1. an extra W atom in hydrogenated amorphous silicon, with 10% H, charge +1, Fermi level at mid-gap, mean over cells' lowest sites: HSE06 on r2SCAN geometries (remark: not checked against measurements; a learned potential made the glass; charge or spin leaves the guest in some cells) solution energy relative to a free tungsten atom -7.08 eV
2. titanium silicide TiSi₂ [#70], S randomly substituted for Si, 11.9 per 100 lattice sites, or 18% of the Si sites: r2SCAN on PBEsol geometries Fermi-level DOS per atom 0.37 states/(eV atom)
3. gas-phase ligand-exchange reaction MoO₂(C₂H₅)Br + Zn(C₂H₅)₂ → MoO₂(C₂H₅)₂ + Zn(C₂H₅)Br: ωB97M-V//ωB97X-D3(BJ) (remark: not checked against measurements) ΔH_rxn at 298 K -39.5 kJ mol⁻¹, reaction Gibbs energy Δ_rG at 100 °C and 1 bar -35.0 kJ mol⁻¹, reaction Gibbs energy Δ_rG at 200 °C and 1 bar -34.0 kJ mol⁻¹, reaction Gibbs energy Δ_rG at 300 °C and 1 bar -32.9 kJ mol⁻¹, reaction Gibbs energy Δ_rG at 400 °C and 1 bar -31.9 kJ mol⁻¹
4. gaseous Rh(OH)3F3: ωB97M-V//ωB97X-D3(BJ) lowest-energy spin multiplicity 4
5. Re on Zr's site in free-standing monolayer 1T-ZrSe2: dielectric-dependent range-separated hybrid r2SCAN (remark: a charge is only barely stable; such values missed their lab check) (-/2-) defect level above the top of the valence band 1.68 eV, (-/2-) defect level below the bottom of the conduction band 0.14 eV, position of the -1/-2 defect transition level relative to E_vac -4.81 eV
6. O vacancy near an interface of the HfO₂/SiO₂/Si(001) stack, 2.8 Å into the amorphous HfO2 from interface 3, the second interface of SiO2 with HfO2, at a site bonded to 4 Hf: HSE06 (remark: one site in one model) net magnetic moment (spin only) in charge state 0 0.00 μB, smallest Hf-Hf interatomic distance across the vacant site (charge state 0) 3.21 Å
7. hexagonal GaN, Pd_Ga defect, charge +1, spin 1, about C3v symmetry: HSE06 integrated spin density summed over all Ga sites 0.04 electrons, integrated spin density summed over all N sites 1.16 electrons, integrated spin density summed over all Pd sites 0.80 electrons
8. PH₃ adsorbed on fluorinated hexagonal La₂O₃(0001) with 15.0 F per nm², coverage 0.83 per nm², intact: rev-vdW-DF2//r2SCAN+rVV10 (remark: not checked against measurements; one of several forms of this termination; the surface is metastable, as it has a lower form) adsorption energy, negative when adsorption is favourable -0.41 eV